Calculated properties

* paramontroseite VO<sub>2</sub>, +2.4% biaxial strain in (010), no Poisson relaxation: HSE12s net magnetization 0.33 μB per atom
* cubic TiCo<sub>4</sub>Au (space group F-43m, no. 216): DFT (LDA) net magnetization 0.74 μB per atom
* tetragonal TaFe<sub>2</sub>Rh (space group I4/mmm, no. 139): DFT-PBEsol net magnetization 1.06 μB per atom
* monoclinic MgCuF<sub>4</sub> (space group P2<sub>1</sub>/c, no. 14): DFT-r2SCAN net magnetization 0.17 μB per atom
* Na2TiCrS4 (space group P2/m): DFT-PBEsol (remark: doubtful) net magnetization 0.26 μB per atom
* tetragonal PtNi<sub>5</sub> (space group P4/mmm, no. 123): DFT (LDA) net magnetization 0.56 μB per atom
* Rh4Co (space group C2/m): AM05 net magnetization 0.37 μB per atom
* VCuPd2 (space group I-4m2): DFT-PBEsol net magnetization 0.26 μB per atom
* tetragonal Sc<sub>3</sub>Co<sub>2</sub>Sn (space group P4/mmm, no. 123): DFT-r2SCAN (remark: doubtful: it relaxed to a cell whose proportions differ from the given one's by over 8%) net magnetization 0.27 μB per atom
* trigonal LaMnSbO<sub>6</sub> (space group P312, no. 149), -3% biaxial strain in (10-10), no Poisson relaxation: DFT-PBEsol net magnetization 0.33 μB per atom
* monoclinic Gd<sub>3</sub>RbNa<sub>2</sub>S<sub>6</sub> (space group C2/m, no. 12): AM05+U net magnetization 1.75 μB per atom
* trigonal LiMn<sub>3</sub>S<sub>4</sub>F<sub>2</sub> (space group P-3m1, no. 164), uniaxial strain ε = -1% along [11-20]: DFT-r2SCAN net magnetization 1.20 μB per atom